Simulation summary

[hybrid DFT (HSE06)] m-ZrO2, substitutional tungsten impurity at the zirconium site, charge +1, spin 1/2, about C1 symmetry, nucleus: Zr with 7 O at 2.05 to 2.27 Å, 3.44 Å from the atom with the most spin (remark: hardly checked against measurements for such a metal; the isotropic part is numerically unsure by about 3 MHz; the isotropic part lacks core polarization): A(⁹¹Zr) principal value (smallest in magnitude) = -14.9 MHz, intermediate-magnitude principal value of the ⁹¹Zr hyperfine tensor = -15.9 MHz, zirconium-91 principal hyperfine coupling (largest in magnitude) = -19.0 MHz